{"compound": "a-InGaZnO₄ obtained at a quenching rate of 3 K ps⁻¹", "system": "O atom (neighbours Ga at 1.87 Å (which has 4 O), In at 2.13 Å (5 O), Zn at 2.15 Å (5 O), In at 2.55 Å (6 O); 3.91 Å from the defect) at interstitial H (charge -1; as H on metal; nearest metals Zn at 1.6 Å, Zn at 1.8 Å, Ga at 3.0 Å, Zn at 3.4 Å and Zn at 3.4 Å)", "method": "LAK ΔSCF on r2SCAN geometries", "remark": "not checked against measurements; a learned potential made the glass; usually not the lowest form at this charge; includes a lasting rearrangement of the glass; without the cell's charged background, about 0.2 eV higher per unit of positive charge", "O 1s chemical shift in binding energy, referenced to the average of all O sites in the defect-free film [eV]": -0.18}
{"compound": "amorphous GaZnO_x (Ga/Zn = 1/1)", "system": "O atom (neighbours Ga at 1.84 Å (which has 4 O), Ga at 1.86 Å (4 O), Ga at 1.94 Å (3 O); 3.18 Å from the defect) at an O vacancy (charge 0; the missing O was bonded to 2 Ga and 1 Zn; nearest metals Zn at 1.6 Å, Ga at 1.6 Å, Ga at 2.7 Å, Zn at 3.7 Å and Ga at 3.7 Å)", "method": "r2SCAN ΔSCF", "remark": "not checked against measurements; a learned potential made the glass", "O 1s chemical shift in binding energy, referenced to the average of all O sites in the defect-free film [eV]": -0.10}